iridium (space group Fm3̄m), substitutional iron | RPBE on r²SCAN geometries | atomic magnetic moment of iron 2.58 μB